HgZn3S3Se [P3m1] by DFT (PBEsol) → elastic tensor component C13 45.23 GPa, elastic tensor component C33 132.6 GPa, elastic tensor component C44 22.30 GPa, νH 0.330
Nb2Ga3Al3 [P-4m2], zirconium substitutional on niobium (ZrNb), 1 out of 8 by r2SCAN meta-GGA → a 3.816 angstrom, cell parameter along the c axis 8.632 angstrom, mean distance between the dopant and its 12 nearest neighbours 2.843 angstrom, ΔV_atom/V_atom 1.179 %
Hg2Zn3Se3Te2 [Cm], (010) surface, 4.2 Å film by HSE06 hybrid DFT → CBM depth below vacuum 3.39 eV
MgHgS2 [Pmc21], (110) surface, 10.6 Å film by r2SCAN meta-GGA → E_vac − E_VBM 6.31 eV